| compound | case | theory | remark | minimum Si–O bond length [Å] | longest Si–O bond length [Å] | length of the Si–C bond [Å] | substrate–adsorbate bond distance d(Si–Cl) [Å] |
|---|---|---|---|---|---|---|---|
| amorphous SiO2 with 4.1 Si-CH3 per nm² | surface Si atom (bonded to 2 O and C, and to Cl of the adsorbate; 1.9 Å below the adsorbate-free surface's top heavy atom) beside reacted atomic Cl (bonded to the surface, from which CH3 came loose), coverage 0.69 per nm² | r2SCAN+rVV10 | one small patch, and a learned potential made the glass; other products may be lower | 1.62 | 1.63 | 1.83 | 2.05 |